MACE-MPA-0 (machine-learned potential) predicts that an Au atom occupying a Pd lattice site (12-fold site) in Pd₂Ni (space group #12) (1/24 substitution) has a substitution energy of 0.0 eV.
HSE06 hybrid DFT predicts that a neutral Cu-on-Al antisite (next to 8 Al, 1 Mo and 3 Ta) in TaMoCuAl₈ (space group #8) (cell size N_atoms = 33) has an average DOS within approximately ±0.4 eV of the Fermi level of 0.202 states/eV per atom.
SevenNet-0 (machine-learned potential) predicts that a neutral Zr vacancy in Hf3ZrN (space group Pm-3m) (35-atom cell, from the pure elements) has a formation energy of 0.7 eV.
rMS-RPBEl gives a neutral vacancy on the O sublattice (6-fold site) in Ba₆HfO₈ (space group #225) (30-atom supercell, elemental reference states) (remark: doubtful: it includes the strain energy of another functional's geometry) a formation energy of 6.4 eV.
DFT (PBEsol) gives a (001)-oriented Y₃Cu₂Zn₄ surface (space group #12) (7.6 Å thick film) an average DOS within approximately ±0.2 eV of the Fermi level of 0.958 states/eV per atom.
r2SCAN meta-GGA gives Nb₅VMoMn (space group #38) a crystallographic density Dx of 8.557 g cm⁻³, an average nearest-neighbor distance of 2.718 angstrom, a unit-cell edge length a of 3.169 angstrom, a lattice parameter b of 6.341 angstrom, a lattice parameter c of 12.87 angstrom and a mean separation ⟨d⟩ between niobium and its 14 closest neighbors of 2.948 angstrom.
HSE12s gives a neutral vacancy on the Ca sublattice in Ca₂Rh₃P (space group #166) (cell size N_atoms = 24) an average DOS within approximately ±0.4 eV of the Fermi level of 0.344 states/eV per atom.
HSE12 predicts that a (100) film of Co2PtNi3Al6 (about 12 Å thick ({102} on the underlying tetragonal axes), with Ir for the outermost Co) has a calculated band gap Eg of 0.0 eV.
HSE06 hybrid DFT predicts that a Ge atom occupying a Pd lattice site (4-fold site) in Pd₂Si (space group #157) (1/18 substitution) has an average DOS within approximately ±0.4 eV of the Fermi level of 0.181 states/eV per atom.
DFT-LDA gives a Zn atom occupying an In lattice site in InBiO₄ (space group #13) (1/4 substitution) (remark: doubtful: it includes the strain energy of another functional's geometry) a substitution energy of 2.7 eV.
DFT (PBEsol) gives CaCuAl (space group #62) a frequency of the lowest Γ-point optical mode (negative values denote imaginary frequencies) of 80.54 cm^-1.
DFT (PBEsol) gives a (010)-oriented K₃Na₂I₅ surface (space group #71) (6.8 Å thick film) an ionization energy of 5.8 eV.
HSE12s+SOC gives a Ti atom occupying a Sn lattice site in CuSbSnS₄ (space group #74) (1/4 substitution) (remark: doubtful: the average over energy may be far from the value at the Fermi level itself, and can even change the other way) an average DOS within approximately ±0.4 eV of the Fermi level of 0.114 states/eV per atom.
r²SCAN+SOC predicts that neutral interstitial Zr in face-centered cubic Zr (cell size N_atoms = 27) has an average DOS within approximately ±0.4 eV of the Fermi level of 1.321 states/eV per atom.
BEEF-vdW predicts that a neutral vacancy on the Ru sublattice in SrRuO₃ (space group #167) (cell size N_atoms = 30) has an average DOS within approximately ±0.4 eV of the Fermi level of 0.818 states/eV per atom, a net spin magnetic moment per cell of 0.000 μB and a max. atomic spin moment ms of 0.001 μB.
DFT-LDA predicts that a (110)-oriented Sc₅Ru₄Au surface (space group #123) (9.1 Å thick film) has an E_vac − EF of 3.8 eV.